O2 interstitial in melt-quenched amorphous InGaZnO4 (quench rate: 270 K/ps), at a site beside a void where it rests at charge 0 as a triplet O2 molecule, with O bonded to no metal, and O bonded to no metal
functional: HSE06 (relaxed in HSE06)
remark: a learned potential made the glass; not checked against measurements, and a related check on crystals missed; one site in one model
effective correlation energy U: 0.03 eV

intact O2 molecule in the interstitial space of amorphous In–Ga–Zn oxide (In/Ga/Zn = 1/3/6), at a site beside a void where it rests at charge 0 as a triplet O2 molecule, with O bonded to no metal, and O bonded to Zn at 2.43 Å
functional: HSE06 (relaxed in HSE06)
remark: a learned potential made the glass; not checked against measurements, and a related check on crystals missed; one site in one model
effective correlation energy U: 0.17 eV

interstitial H in the GeO2/Ge(001) interface region, 3.7 Å into the amorphous GeO2 from interface 1, bonded to 1 O at charge +1, bonded to 1 O at charge -1
functional: r2SCAN
remark: one site in one model; the H stays a proton, with its electrons on the stack's own atoms; the same calculation in HSE06 missed its lab check
effective correlation energy U (charge 0): 0.16 eV

substitutional N at the O site in a-InGaZnO with In:Ga:Zn = 1:2:1, at an O site originally bonded to Ga at 1.82 Å, Ga at 1.85 Å, Ga at 2.09 Å
functional: HISS
remark: a learned potential made the glass; not checked against measurements, and a related check on crystals missed; a single hole may be bound too weakly; one site in one model; includes a lasting rearrangement of the glass
effective correlation energy U: -0.44 eV

O at an interstitial site in amorphous In-Zn oxide (In:Zn = 1:5 at. ratio), at a site where it rests at charge 0 as a peroxide ion, with O bonded to In at 2.16 Å, In at 2.21 Å, and O bonded to Zn at 1.97 Å, Zn at 2.00 Å
functional: HSE06 (relaxed in HSE06)
remark: a learned potential made the glass; not checked against measurements, and a related check on crystals missed; one site in one model; a lower form of another sort isn't counted
effective correlation energy U: -0.66 eV

O2 as a molecular interstitial in an amorphous oxide with cation composition In:Zn = 1:2, at a site beside a void where it rests at charge 0 as a triplet O2 molecule, with O bonded to no metal, and O bonded to Zn at 2.34 Å, Zn at 2.44 Å
functional: HISS
remark: a learned potential made the glass; not checked against measurements, and a related check on crystals missed; one site in one model; includes a lasting rearrangement of the glass
effective correlation energy U: 0.68 eV

vacant O site near the junction of SiO2 with the (110) surface of Si, 3.5 Å into the amorphous SiO2 from interface 1, at a site bonded to 2 Si
functional: HISS
remark: one site in one model; not converged with the cell's size; the same calculation in HSE06 missed its lab check
effective correlation energy U (charge +1): -1.10 eV

interstitial O near the interface of Al2O3 on GaN(0001), 3.1 Å into the amorphous Al2O3 from interface 1, the Ga face, (0001), of GaN against Al2O3, bonded to 2 Al + 1 O at charge 0, bonded to 3 Al at charge -2
functional: HISS
remark: one site in one model; the same calculation in HSE06 missed its lab check
effective correlation energy U (charge -1): -0.77 eV

hole-induced peroxide defect in amorphous In2O3 (self-trapped holes, net charge +2), on atoms within a few Å of an O site at the top of the valence band, originally bonded to In at 2.05 Å, In at 2.07 Å, In at 2.08 Å
functional: HSE06
remark: a learned potential made the glass; not checked against measurements, and a related check on crystals missed; a single hole may be bound too weakly; one site in one model; includes a lasting rearrangement of the glass
effective correlation energy U: -0.54 eV

nitrogen substituting for oxygen in amorphous indium zinc oxide with In:Zn = 1:3, at an O site originally bonded to In at 2.08 Å, In at 2.11 Å, Zn at 2.15 Å, In at 2.35 Å
functional: HSE06 (relaxed in HSE06)
remark: a learned potential made the glass; not checked against measurements, and a related check on crystals missed; one site in one model
effective correlation energy U: -0.77 eV

hydrogen interstitial near the heterointerface of an amorphous HfO2 film on amorphous InGa3Zn2O8, 1.4 Å into the amorphous InGa3Zn2O8 from interface 1, bonded to 1 O at charge +1, bonded to 1 In + 1 Zn at charge -1
functional: TASK
remark: one site in one model; includes a wider rearrangement of the stack; the same calculation in HSE06 missed its lab check
effective correlation energy U (charge 0): -4.89 eV

vacant O site near the junction of Si4O5N2 with the (001) surface of Si, 1.3 Å into the amorphous Si4O5N2 from interface 2, at a site bonded to 2 Si
functional: HISS
remark: one site in one model; the same calculation in HSE06 missed its lab check
effective correlation energy U (charge +1): -1.69 eV

O vacancy near the (11-20)-oriented 4H-SiC/SiO2 interface, 3.0 Å into the amorphous SiO2 from interface 2, at a site bonded to 2 Si
functional: HSE06
remark: one site in one model; this method missed its lab check
effective correlation energy U (charge +1): -1.19 eV

O vacancy near the interface of SiO2 on Si3N4, 1.4 Å into the amorphous SiO2 from interface 2, at a site bonded to 2 Si
functional: TASK
remark: one site in one model; the defect moves or rebonds away from this site; the same calculation in HSE06 missed its lab check
effective correlation energy U (charge +1): -0.48 eV

O interstitial in 3:1:1 (In:Ga:Zn) amorphous In-Ga-Zn oxide, at a site where it rests at charge 0 as a peroxide ion, with O bonded to In at 2.23 Å, In at 2.26 Å, and O bonded to In at 2.08 Å, Ga at 2.14 Å
functional: HSE06 (relaxed in HSE06)
remark: a learned potential made the glass; not checked against measurements, and a related check on crystals missed; one site in one model
effective correlation energy U: -1.01 eV

nitrogen substituting for oxygen in amorphous gallium zinc oxide with Ga:Zn = 1:1, at an O site originally bonded to Ga at 1.84 Å, Ga at 1.86 Å, Zn at 1.94 Å
functional: HSE06 (relaxed in HSE06)
remark: a learned potential made the glass; not checked against measurements, and a related check on crystals missed; one site in one model
effective correlation energy U: 0.62 eV

a Si dangling bond (backed by two Si and one Ge) near the interface of HfO2/SiO2 on Si0.5Ge0.5(001) strained to Si, 0.6 Å into the Si0.5Ge0.5 from interface 1, the upper (001) face of Si0.5Ge0.5 against SiO2
functional: r2SCAN
remark: one site in one model; the same calculation in HSE06 failed its lab check on Si and SiC
effective correlation energy U (charge 0): 0.45 eV

interstitial O in amorphous In-Ga oxide (In:Ga = 1:5), at a site where it rests at charge 0 as a peroxide ion, with O bonded to Ga at 1.99 Å, Ga at 2.07 Å, and O bonded to Ga at 1.88 Å, Ga at 2.34 Å
functional: HISS
remark: a learned potential made the glass; not checked against measurements, and a related check on crystals missed; a single hole may be bound too weakly; one site in one model; a lower form of another sort isn't counted
effective correlation energy U: -0.58 eV

nitrogen substituting for oxygen in amorphous indium gallium oxide with In:Ga = 3:1, at an O site originally bonded to Ga at 1.82 Å, In at 2.23 Å, In at 2.24 Å
functional: r2SCAN
remark: a learned potential made the glass; not checked against measurements, and a related check on crystals missed; a single hole may be bound too weakly; one site in one model
effective correlation energy U: 0.09 eV

oxygen vacancy (V_O) in the vicinity of the β-Ga2O3(-201)/amorphous Al2O3 interface, 1.0 Å into the amorphous Al2O3 from interface 2, at a site bonded to 3 Al
functional: HISS
remark: one site in one model; a lower structure may be missing; the same calculation in HSE06 missed its lab check
effective correlation energy U (charge +1): -1.24 eV

substitutional N at the O site in a-InGaZnO with In:Ga:Zn = 5:1:6, at an O site originally bonded to Ga at 1.84 Å, In at 2.06 Å, In at 2.16 Å
functional: HISS
remark: a learned potential made the glass; not checked against measurements, and a related check on crystals missed; a single hole may be bound too weakly; one site in one model
effective correlation energy U: 0.71 eV

N on O's site in amorphous Ga2O3, at an O site originally bonded to Ga at 1.84 Å, Ga at 1.84 Å, Ga at 1.91 Å
functional: r2SCAN
remark: a learned potential made the glass; not checked against measurements, and a related check on crystals missed; a single hole may be bound too weakly; one site in one model; may include the glass's own relaxation
effective correlation energy U: 1.07 eV

hydrogen interstitial near the heterointerface of an amorphous HfO2 film on amorphous InGaZnO4, 0.3 Å into the amorphous HfO2 from interface 1, bonded to 1 O at charge +1, bonded to 1 In + 1 Zn at charge -1
functional: HISS
remark: one site in one model; its depth differs with its charge; the same calculation in HSE06 missed its lab check
effective correlation energy U (charge 0): -5.37 eV

O vacancy close to the o-Hf0.5Zr0.5O2(100)/a-SiO2 heterointerface, 5.8 Å into the amorphous SiO2 from interface 2, at a site bonded to 2 Si
functional: HISS
remark: one site in one model; the same calculation in HSE06 missed its lab check
effective correlation energy U (charge +1): -0.37 eV